DFT results

Task: estimate the r²SCAN result for a C16 Zr2Ni(101) slab (6.1 Å film).
Answer: work function Φ 3.56 eV

Task: estimate the PBE+rVV10L result for a (010)-oriented film of Ca2AgSi (about 8 Å thick (on the ordered crystal's own axes), with Au for the outermost Ag).
Answer: work function Φ 2.98 eV

Q: What does optB88-vdW give for a (001)-oriented film of Mg2Ag (about 10 Å thick, with Zn for the outermost Mg)?
A: The work function Φ is 4.12 eV.

Task: estimate the PBE+D3(BJ) result for a 2D sheet of ordered Zr0.5Ti0.5Se2 [P2/m] (3 layers).
Answer: work function Φ 5.35 eV

Task: estimate the LDA result for a GaAl2(001) slab [I4/mmm] (5.9 Å film).
Answer: work function Φ 4.28 eV

Q: What does LDA give for a cadmium tin diarsenide(11-20) slab [R-3m] (7.9 Å film)?
A: The work function Φ is 4.78 eV.

Task: estimate the r2SCAN+SOC result for a NaCl-type hafnium(IV) carbide(001) slab (7.0 Å film).
Answer: work function Φ 3.82 eV
Experimentally, HfC (Fm-3m) has a work function of 3.4 eV.

Q: What does GGA-PBEsol give for a sheet of CuS?
A: The work function Φ is 4.96 eV.

Q: What does GGA-PBEsol give for a (010) film of TiSi (about 8 Å thick, with Nb for the outermost Ti)?
A: The work function Φ is 3.89 eV.

Q: What does LDA give for the (001) surface of rock-salt ScN [Fm-3m] (15.8 Å film)?
A: The work function Φ is 3.82 eV.

Q: What does r²SCAN give for the (111) surface of Nb [Im-3m] (3.8 Å film)?
A: The work function Φ is 3.79 eV.
As measured, the (111) surface of Nb (Im-3m) has a work function of 4.36 eV (bcc, single crystal, (111) face).

Q: What does GGA-PBEsol give for a Cu2CdSn(11-20) slab [P-6m2] (6.3 Å film)?
A: The work function Φ is 4.38 eV.

Q: What does GGA-PBE give for a (110)-oriented film of molybdenum (about 9 Å thick, with W for the outermost Mo)?
A: The work function Φ is 4.85 eV.

Task: estimate the PBE+rVV10L result for a GdFeO3-type monostrontium ruthenate(001) slab (11.1 Å film).
Answer: work function Φ 4.49 eV
Experimentally, SrRuO3 (Pnma) has a work function of 4.95 eV.

Task: estimate the r²SCAN result for the (100) surface of monoclinic CoGe [C2/m] (11.3 Å film).
Answer: work function Φ 4.52 eV

Q: What does WC give for an Au2Cu(0001) slab [P-3m1] (19.9 Å film)?
A: The work function Φ is 4.93 eV.